Calculated properties

Q: What does r2SCAN+rVV10 give for Mg-Hf co-doped wurtzite AlN with 8.33% Mg and 8.33% Hf on the cation sites ((0001) monodomain film, in-plane biaxial strain +2%, a single quasi-random Al40Mg4Hf4N48 configuration) (remark: not checked against measurements)?
A: The piezoelectric tensor element e33 is 2.44 C/m², the piezoelectric tensor element e31 is -0.57 C/m², the piezoelectric tensor element e15 is -0.17 C/m² and the effective piezoelectric stress coefficient e31,f of a clamped film is -1.71 C/m².

Task: estimate the HISS + transition-state theory with a kT/h prefactor result for a regular Si-Si bond near the interface of SiO2 on Si0.75Ge0.25(001) strained to Si (1.6 Å into the Si0.75Ge0.25 from interface 1, total charge 0, reaction: Si-Si + NH3 → Si-NH2 + H-Si) (remark: one path at one site in one model; the bonds that change differ from those named; the start differs between HSE06 and r2SCAN; not checked against measurements).
Answer: log10 of the forward rate constant (s⁻¹) from the ZPE-corrected barrier at 125 °C -20.0 and log10 of the forward rate constant (s⁻¹) from the ZPE-corrected barrier at 400 °C -6.3

Q: What does optB88-vdW//rev-vdW-DF2 give for SiH3Br* on Si-terminated TiSi2(021) (C49 phase, cell with a < c < b) (remark: the same calculation in rev-vdW-DF2 missed its lab check on binding energies; some starts fell apart, so it may be short-lived)?
A: The ΔG of adsorption at 200 °C and a pressure of 10 Pa, harmonic adsorbate model is 0.86 eV, the ΔG of adsorption at 300 °C and a pressure of 10 Pa, harmonic adsorbate model is 1.10 eV and the ΔG of adsorption at 400 °C and a pressure of 10 Pa, harmonic adsorbate model is 1.33 eV.

Task: estimate the B2GP-PLYP-D3(BJ)//ωB97X-D3(BJ) result for the gas-phase dissociative ionization e⁻ + Mg(OH)(OEt) → Mg(OH)⁺ + OEt + 2 e⁻ (remark: not checked against measurements; a structure keeps a stray imaginary mode).
Answer: thermodynamic energy threshold E_thr at 0 K 11.50 eV

Q: What does HSE06 give for near-interface V_O in a SiO2/Si3N4 stack (z = 2.7 Å into a-SiO2 (z = 0 at interface 1), bonding neighbors: 2 Si, EF = 0 at the a-Si3N4 VBM, O2 molecules as chemical potential reference) (remark: one site in one model; not checked against measurements)?
A: The formation energy for a defect charge of +2 is 4.45 eV, the formation energy for a defect charge of +1 is 5.27 eV, the formation energy for a defect charge of 0 is 6.38 eV, the formation energy for a defect charge of -1 is 10.13 eV and the formation energy for a defect charge of -2 is 14.64 eV.

Q: What does binary-encounter-Bethe (BEB) theory on Hartree-Fock orbitals with an ωB97M-V threshold give for gaseous GaI (name: gallium monoiodide) (remark: not checked against measurements)?
A: The electron-impact ionization rate constant (Maxwellian EEDF, Te = 2 eV) is 6.7e-16 m³/s, the electron-impact ionization rate constant (Maxwellian EEDF, Te = 3 eV) is 4.4e-15 m³/s, the electron-impact ionization rate constant (Maxwellian EEDF, Te = 5 eV) is 2.2e-14 m³/s and the electron-impact ionization rate constant (Maxwellian EEDF, Te = 10 eV) is 8.8e-14 m³/s.

Q: What does PBE0-D3(BJ)/SMD//B3LYP-D4 give for the aqueous cleavage of the Hf-O bond of Hf(OH)3-OHf(OH)3 (a cluster model of HfO2) by HF2⁻ (1 further explicit water, etchant at 1 mol/L, a path on which the metal first binds the new group) (remark: this method missed its lab check; the metal has fewer neighbors than in many solids, so may react far more easily than its film; the metal may hold too few waters; with so few waters the separated reactants lie too high, so the etchant seems too reactive; ωB97M-V's barriers on metals are below measured ones; forms with a further bridge, which can be much lower, were left out)?
A: The Δ‡G at 25 °C (greatest increase from the reactants or any preceding local minimum) is 54.7 kJ mol⁻¹ and the log10 of the reaction rate per bond in 1/s from the Eyring equation at 25 °C with 1 M etchant is 3.2.

Q: What does r2SCAN+rVV10 give for a neutral As atom on Si's site in H-terminated 4H-SiC(0001) (in-plane supercell area of 0.98 nm²) (remark: charges from the smooth valence density)?
A: The Bader charge of the As atom (in the top atomic layer, without that site's H) is 0.84 e.

Task: estimate the r2SCAN result for an O atom (bonded to 1 In, 1 Ga and 1 Zn; 2.85 Å from the defect) at an O vacancy (charge +2; the missing O was bonded to 1 In, 1 Ga and 2 Zn; nearest metals Zn at 2.1 Å, Zn at 2.1 Å, In at 2.4 Å, Ga at 2.6 Å and In at 3.0 Å) in amorphous In-Ga-Zn oxide (In:Ga:Zn = 2:1:3) (remark: such values missed their lab check; a learned potential made the glass).
Answer: NQCC C_Q for ¹⁷O 6.29 MHz and ηQ 0.19

Q: What does r2SCAN-D4/SMD//B3LYP-D4 give for Si-H scission by F⁻(aq) (SiGe model cluster: Si(GeH3)2(OH)-H) (explicit solvation by 3 further H2O, 1 mol dm⁻³ etchant, by an associative mechanism) (remark: this method missed its lab check; rough, as its top isn't a saddle)?
A: The Δ‡G at 25 °C (greatest increase from the reactants or any preceding local minimum) is 78.5 kJ mol⁻¹ and the log10 of the reaction rate per bond in 1/s from the Eyring equation at 25 °C with 1 M etchant is -1.0.

Task: estimate the HISS result for the zinc–nickel complex (Zn(Si)–Ni(i)) in diamond cubic Si [No. 227] (total magnetic moment 2 μB for q = 0 and 1 μB for q = -1) (remark: the spin is unsure; such values missed their lab check).
Answer: vertical emission energy for radiative capture of an electron by the defect in charge state 0 0.60 eV, E_abs for electron photoemission to the conduction band from q = -1 (vertical) 0.86 eV, Eem for hole capture at q = -1 (vertical, if radiative) 0.56 eV and vertical optical transition energy for hole ionization at q = 0 0.82 eV

Q: What does r2SCAN on r2SCAN+rVV10 geometries give for a Si atom (in Cl5Si2; bonded to 3 Cl and Si) of the adsorbed product of the step O-H* + Si2Cl6 → O-Si(SiCl3)Cl2* + HCl (SiCl3 = trichlorosilyl) on amorphous SiO2 surface at a coverage of 4.1 OH per nm² (coverage 0.69 × 10¹⁴ cm⁻²) (remark: one small patch, and a learned potential made the glass; the surface is metastable, as it has a lower form; the product may have lower forms)?
A: The ground-state q_Bader(Si) is 2.07 e, the Bader charge of Si with the core hole (hole charge included) is 1.36 e and the Bader electrons gained by the adsorbate upon core-hole creation (overestimates the charge transfer) is 0.08.